Calculated properties

compound  symmetry  case  functional  remark  log10 of the vacancies per host atom needed to trap half of the S (100 °C)  log10 of the vacancies per host atom needed to trap half of the S (400 °C)  log10 of the vacancies per host atom needed to trap half of the S (800 °C)
WC  P-6m2  S trapped at a vacancy of W  r2SCAN+rVV10 on rescaled r2SCAN geometries  not checked against measurements  -77.2  -43.1  -27.2
nickel  Fm3̄m  S at a vacancy trap site, spin-polarized, FM order  RPBE  not checked against measurements  -37.7  -22.0  -14.7